Simulation summary

TiN in Fm-3m, No. 225, freestanding NW (wire axis ∥ [111], D = 0.94 nm), 54 atoms per repeat, as Ti27N27; r²SCAN (remark: this method missed its lab check on elements' work functions; magnetic here, unlike the bulk, perhaps spuriously); work function: 3.43 eV
surface reaction CH3CH2CH2CH3_ads → CH3CH2CH2CH2_ads + H_ads on IrAl(110), Al/Ir termination; harmonic transition-state theory on optB88-vdW//rev-vdW-DF2 (remark: the same calculation in rev-vdW-DF2 missed its lab check on barriers); log10(k_f/s⁻¹) at 200 °C: 4.9; log10(k_f/s⁻¹) at 300 °C: 6.1; log10(k_f/s⁻¹) at 400 °C: 7.0; log10 of the reverse rate constant in s⁻¹ at 300 °C, per site at unit coverages: 5.8; base-10 logarithm of the reactive sticking coefficient at 300 °C: -5.3
Si(110) surface with each topmost Si atom capped by one hydrogen atom, GeH4 adsorbed, 1.25 nm² cell; r2SCAN+rVV10; nearest-neighbor distance from the molecule's Ge to surface H: 3.09 Å
a free-standing (110) film of 8 cation layers cut from monoclinic (P21/c) ZrO2, with 1 × (O replaced by 2 F) on each face per 39 Å² cell; one-shot HSE06 on r2SCAN+rVV10 orbitals and geometries (remark: not checked against measurements); surface energy γ (mean of both faces, relative to the crystal and free HF and H2O at 0 K): 0.26 J m-2; energy with respect to the bulk monoclinic (P21/c) phase and isolated HF and H2O molecules at 0 K: 77.9 meV per cation; reaction energy ΔE_r of the pristine film with HF, releasing H2O, per O replaced by 2 F (negative if favourable): -2.679 eV; IE shift vs. bare film (from bulk E_v, avg. of both faces): 2.24 eV
H2 on O-precovered Ir(111) (5.8 O/nm²), 1.03 nm² cell; r2SCAN+rVV10//rev-vdW-DF2 (remark: the same calculation in rev-vdW-DF2 missed its lab check on clean surfaces; a stray imaginary mode, so a lower structure may lie near; an adsorbed state may be short-lived; only a state on top of the layer, and a chemisorbed one may have been missed); adsorption energy ΔE_ads (exothermic negative): 0.05 eV
bare molybdenum(110), reaction [C4H7O]* + HfCl4 → Cl* + [C4H7O]HfCl3* at a full inhibitor layer of butanal (bound by butanal → C4H7O* + ½ H2; 5.9 per nm²), 1.54 nm² cell, gas at 10 Pa; transition-state theory on optB88-vdW//r2SCAN+rVV10 (remark: not checked against measurements; a higher saddle may lie on the way; an unconfirmed saddle; the product can fall back, so it assumes a further step that takes 1 s; with estimated vibrations); log10 of the net turnover frequency in s⁻¹ at 150 °C, neglecting competing reactions: -15.2; log10 of the net turnover frequency in s⁻¹ at 250 °C, neglecting competing reactions: -14.8; log10 of the net turnover frequency in s⁻¹ at 350 °C, neglecting competing reactions: -14.5
Ga in Cmcm, No. 63, (100) top surface, current in that plane and perpendicular to [001], single crystal with fully diffuse surfaces; r2SCAN + a Boltzmann size-effect model (remark: not checked against measurements; the lattice has imaginary phonons at 295 K in one or more functionals); 295 K resistivity of a square nanowire, 5 nm × 5 nm cross-section: 29.3 micro-ohm cm; 295 K resistivity of a square nanowire, 10 nm × 10 nm cross-section: 19.3 micro-ohm cm; 295 K resistivity of a square nanowire, 20 nm × 20 nm cross-section: 14.4 micro-ohm cm
amorphous form of AlF3, top Al atom (originally bonded to 5 F) carrying 3 hfac (the surface has 3 F fewer), 1.39 nm² cell; r2SCAN+rVV10 (remark: a state may be metastable; crowded by its periodic images; one site of one small amorphous model); atoms-in-molecules (AIM) Bader charge of Al: 2.63 e; combined Bader charge of the ligands: -2.59 e; distance the Al atom is displaced outwards: 1.62 Å; shortest aluminum–surface bond length: 1.73 Å; number of surface bonds retained by the Al atom: 1
free-standing 2H-MoTe2 monolayer with As at the Te site; HSE (remark: such sites, shapes and spins missed their lab check); N_↑ − N_↓ (q = +1): 0.0 Bohr magnetons; separation between the As atom and its closest neighbour, Mo, for q = +1: 2.45 Å; Bader charge on As (q = +1): -0.28 e; N_↑ − N_↓ (q = 0): 1 Bohr magnetons; separation between the As atom and its closest neighbour, Mo, for q = 0: 2.48 Å; Bader charge on As (q = 0): -0.39 e
dissociation step *Ru(C2H5)(CO)2 → *Ru(CO)2 + *C2H5 on the (10-11) facet of Ru; RPBE//rev-vdW-DF2 (remark: this method puts whole depositions too far uphill); reaction energy with each species adsorbed separately: -0.01 eV
H-covered diamond(111), reaction H(g) + H* → H2(g) (abstraction by a radical) at a surface C atom, 0.88 nm² cell; r2SCAN+rVV10; net charge of the reacting C atom from Bader analysis of the transition state: -0.09 e
Cl interstitial in amorphous In-Ga-Zn-O (In:Ga:Zn = 3:1:1), at a site where it rests at charge -1 as a chloride ion, with Cl bonded to In at 2.60 Å, In at 2.65 Å, In at 2.85 Å, Fermi level at the conduction band minimum, against ½Cl2; HISS (remark: a learned potential made the glass; not checked against measurements; one site in one model); defect formation energy, q = -1: -1.55 eV
CHNH2/HfN(100) with mixed Hf/N termination; RPBE//rev-vdW-DF2 (remark: the same calculation in rev-vdW-DF2 missed its lab check); energy of formation from CH4(g), NH3(g) and H2(g): 2.33 eV
polar Pca2₁ Hf0.5Zr0.5O2 containing Sr on 6.25% of cation sites together with compensating O-site vacancies on 3.12% of O sites, (111) film at -2% biaxial strain, one quasi-random Hf15Zr15Sr2O62 cell, single domain, axis 1 the long one and 3 along the polarization as counted from fluorite; r²SCAN (remark: not checked against measurements); stiffness coefficient C44: 81 GPa; stiffness coefficient C55: 73 GPa; stiffness coefficient C66: 95 GPa
initially bare CoSi2(111), ending in a Si-Co-Si trilayer, after adsorbing 24.6 H per nm², removal of one surface atom as SiH4(g), 1.10 nm² cell; RPBE//r2SCAN+rVV10 (remark: not checked against measurements; a rebuilt layer, which a real surface needn't reach; an upper bound); lowest removal energy found among the sites, with any ligands supplied by the surface: -1.02 eV
isolated neutral Tl–Pb diatomic system, lowest electronic state found, relative to the separate atoms; scalar-relativistic ωB97M-V (remark: not checked against measurements; lacks spin-orbit coupling, which matters here); interaction energy at a separation of 2 Å: 5.227 eV; interaction energy at a separation of 2.2 Å: 1.528 eV; interaction energy at a separation of 2.4 Å: -0.418 eV; interaction energy at a separation of 2.6 Å: -1.266 eV
gas-phase reaction Ru(EtCp)Me(CO)2 → Ru(EtCp)Me(CO) + CO; PBE0-D3(BJ); d_reactant(Ru-C), leaving ligand: 1.854 Å; sum of Wiberg-Mayer bond orders to the leaving ligand: 1.08; relaxed force constant of the cleaved bond, before cleavage: 346 N/m; Bader charge of the leaving ligand in the reactant: -0.18 e; D_e (frozen fragment geometries): 268 kJ/mol
bare, unpassivated (110) RuAl, surface Ru atom (bonded to 6 Al and 4 Ru, and to Cl of the adsorbate; 0.1 Å above the adsorbate-free surface's top heavy atom; one of 2 alike) beside reacted AlMe2Cl (split into C2H6Al (on Ru) and Cl (on Al and Ru)), coverage 1.00 per nm²; r2SCAN+rVV10 (remark: other products may be lower); shortest Ru–Al bond length: 2.52 Å; longest Ru–Al bond length: 2.68 Å; smallest bond length d(Ru–Ru): 2.90 Å; length of the longest ruthenium–ruthenium bond: 3.04 Å; r(Ru_surf–Cl_ads): 2.51 Å
F-43m 3C-SiC with 0.926% Ge occupancy of the Si site (4.5×10²⁰ cm⁻³), periodic array of neutral dopants, at the undoped r2SCAN lattice, no spin-orbit coupling; r²SCAN (remark: the same calculation in HSE06 missed its lab check); theoretical change in the gap between the host-like VBM and CBM on doping: 0.003 eV
wet-etch step in which aqueous HF2⁻ breaks the Si-N bond of the SiCN cluster model Si(NH2)3-N(CH3)SiH3, 3 further explicit waters, etchant at 1 mol/L, associative path; LC-ωPBE-D3(BJ)/SMD//B3LYP-D4 (remark: this method missed its lab check); Gibbs energy change ΔG for forming the prereaction complex from the separated reactants at 25 °C: 16.7 kJ/mol; relative Gibbs energy of TS1 (Si-F formation, 25 °C, separated reactants taken as zero): 40.4 kJ/mol; ΔG for forming the first intermediate, an adduct, from the separate reactants at 25 °C: -16.8 kJ/mol; G(INT2, adduct) − G(separated reactants) at 25 °C: 42.9 kJ/mol; ΔG(INT3, adduct) vs. separated reactants at 25 °C: 0.8 kJ/mol; ΔG_TS4 relative to the sum of the isolated reactants (Si-N scission, T = 25 °C): 23.1 kJ/mol
gas-phase reaction Li(hfac) → Li + hfac, hfac: hexafluoroacetylacetonato; PBE0-D3(BJ) (remark: not checked against measurements); bond dissociation energy at 298 K (as an enthalpy): 518.5 kJ/mol; reaction entropy ΔS_r (298 K, 1 bar): 144 J/(mol K)
hydrogenated amorphous silicon carbonitride (SiCN:H) with 39% H (modelled as Si36N22C28H54), reaction Si-CH3 + H2S → Si-SH + CH4 of one molecule with one Si-CH3 bond, at one 1.85 Å bond picked as typical, with the attacked Si bonded to 1 H, 2 N and 1 C, and the leaving C to 3 H and 1 Si at angles of 110°, 111° and 111° to the bond, in the product; r2SCAN+rVV10 (remark: the glass is a bond-switching model); interatomic distance from the attacked Si center to the S of the reacting molecule: 2.13 Å
adsorbed NH3 + adsorbed Cl → adsorbed NH2 + adsorbed HCl on Si-terminated C54-TiSi2(111); RPBE//rev-vdW-DF2; energy barrier measured from the isolated adsorbed reactants: 1.00 eV
aqueous-phase reaction between H2O2 and Si(OH)2(SiH3)2 forming H2O and Si(OH)2(SiH3)(OSiH3), undissociated molecules at 1 mol/L in pure water, no explicit solvent; PBE0-D3(BJ)/SMD//B3LYP-D4 (remark: checked against only a few measurements); ΔG at 25 °C: -519.1 kJ/mol